Calculated properties

orthorhombic VWN3 [Pca2_1]
functional: r2SCAN+rVV10
energy of formation: -0.8 eV per atom

Lu2Zr2O7 [Amm2]
functional: r2SCAN
energy of formation: -3.7 eV per atom

K2ReCl2F4 [I4/mmm]
functional: r2SCAN
energy of formation: -2.4 eV per atom

cubic Ca3ZnO [Pm-3m]
functional: r2SCAN
energy of formation: -1.3 eV per atom

orthorhombic Y2MnBBi [Cmm2]
functional: r2SCAN+rVV10
energy of formation: -0.6 eV per atom

monoclinic YTiNb [P2_1/m]
functional: r2SCAN
energy of formation: 0.1 eV per atom

tetragonal ZnBe(SeO4)2 [P-4]
functional: r2SCAN
energy of formation: -1.2 eV per atom

monoclinic Y4O5 [C2/m]
functional: r2SCAN+rVV10
energy of formation: -3.6 eV per atom

Fe10Ge3Si3 [P-62m]
functional: r2SCAN
energy of formation: -0.1 eV per atom

orthorhombic LiAgF4 [Pbcm]
functional: r2SCAN
energy of formation: -1.9 eV per atom

orthorhombic BaSe2S [Cmm2]
functional: r2SCAN+rVV10
energy of formation: -1.3 eV per atom

Fe8Ni12Al3B6 [Fm-3m]
functional: r2SCAN
energy of formation: -0.2 eV per atom

trigonal Pd3Ge2O5 [P321]
functional: r2SCAN
energy of formation: -0.9 eV per atom

orthorhombic DyMn8Si [Cmcm]
functional: r2SCAN
energy of formation: -0.2 eV per atom

orthorhombic ordered Sn0.875Ge0.125O2 [Immm]
functional: r2SCAN
energy of formation: -1.8 eV per atom

orthorhombic Ag2GeS3 [Cmc2_1], NM calculation
functional: r2SCAN+rVV10
energy of formation: -0.3 eV per atom
measured: Ag2GeS3 (Cmc21): formation enthalpy = -198 kJ/mol, or -0.342 eV/atom (298 K, EMF)

monoclinic BiCoGeO5 [Pm]
functional: r2SCAN+U+rVV10
energy of formation: -1.4 eV per atom

orthorhombic Sr2Lu2O5 [Pbam], NM calculation
functional: r2SCAN
energy of formation: -3.4 eV per atom

Cs8AuTl5In6 [R-3c]
functional: r2SCAN+rVV10
energy of formation: -0.3 eV per atom

triclinic Cu2Au2TiO4 [P-1]
functional: r2SCAN+U
energy of formation: -1.4 eV per atom

Bi2GeS5 [Cmc21]
functional: r2SCAN+rVV10
energy of formation: -0.3 eV per atom

triclinic Si3B4 [P-1]
functional: r2SCAN
energy of formation: 0.0 eV per atom

monoclinic Ge2Bi5 [P2/m]
functional: r2SCAN+rVV10
energy of formation: 0.1 eV per atom

cubic Na2VMnH6 [Fm-3m]
functional: r2SCAN
energy of formation: -0.2 eV per atom

tetragonal Ge2S5 [P-42_1c], NM calculation
functional: r2SCAN+rVV10
energy of formation: -0.3 eV per atom

orthorhombic CoMnSe3 [Pmn2_1]
functional: r2SCAN+rVV10
energy of formation: -0.6 eV per atom

tetragonal ZnMnF4 [I4_1md]
functional: r2SCAN+U
energy of formation: -2.8 eV per atom

monoclinic CoAl2Ge [C2/m], NM calculation
functional: r2SCAN
energy of formation: -0.1 eV per atom

monoclinic Sr4SnO5 [P2_1]
functional: r2SCAN
energy of formation: -2.7 eV per atom

Sn2GeO6 [Pnma]
functional: r2SCAN+rVV10
energy of formation: -1.7 eV per atom

Tb3Cr3Ge2Te2 [P4mm]
functional: r2SCAN
energy of formation: -0.8 eV per atom

NiGaTe2 [P3m1]
functional: r2SCAN+rVV10
energy of formation: -0.3 eV per atom